Simulation summary

Compound	Symmetry	Case	Functional	Remark	Result
hexagonal YbAgGe	P-62m	-	DFT (r2SCAN)	-	E_f -0.6 eV atom⁻¹
orthorhombic LaZn3As3	Pnma	neutral zinc vacancy	r²SCAN+rVV10	-	vacancy-induced change in total magnetic moment 0.00 Bohr magnetons
tetragonal Ag2MgGeS4	I-4	-	DFT (r2SCAN)	-	atomic volume 22 Å^3/atom
monoclinic Mg16Hf7MoO32	C2/m	-	DFT (r2SCAN)	the magnetic order is undecided	total magnetic moment per atom 0.0 μB per atom